DFT results

| Crystal | Symmetry | Case | Functional | Remark | Result |
|---|---|---|---|---|---|
| tetragonal Sc2FeIr2CoAl2 | No. 115 | - | GGA-PBEsol | - | electronic density of states near the Fermi level (within about 0.2 eV) 0.775 states/eV per atom; spin polarization P close to the Fermi level -56.03 %; maximum atom-resolved spin moment 0.634 μ_B |
| hexagonal Mn-Pt-Fe compound MnPtFe6 | No. 187 | - | r²SCAN | - | ΔHf 0.05 eV per atom |
| IrGeTe4 | P2/m | - | OFR2 | - | electronic density of states near the Fermi level (within about 0.2 eV) 0.385 states/eV per atom |
| trigonal NbMo3S7Se | No. 156 | - | r²SCAN | doubtful: it includes the strain energy of another functional's geometry | ΔHf -1.01 eV per atom |
| HfTiSiGe | P21/m | - | PET-OMat-S (machine-learned potential) | - | V/N 16.7 Å³ per atom |
| Sc4RuCo2Zn | R-3m | - | r²SCAN | - | V/N 16.1 Å³ per atom |
| cubic Ba2UMnS6 (barium uranium manganese sulfide) | No. 225 | +0.5% [110] uniaxial strain | r²SCAN | - | net magnetic moment μ 0.50 μ_B/atom |
| tetragonal CO2 | No. 122 | - | HSE | - | computed electronic band gap 10.06 eV |
| orthorhombic Ga3N2P | No. 36 | - | HSE | - | ΔHf -0.43 eV per atom |
| monoclinic ZnNbVO6 (zinc niobium vanadium oxide) | No. 8 | -2% [100] uniaxial strain | GGA-PBEsol | - | V/N 11.4 Å³ per atom |
| monoclinic InGa5P2As4 | No. 6 | -1.2% (001) biaxial strain | r²SCAN | - | V/N 22.4 Å³ per atom |
| orthorhombic TiWCo5CuAl4 | No. 47 | - | r²SCAN | doubtful: it includes the strain energy of another functional's geometry | ΔHf -0.33 eV per atom |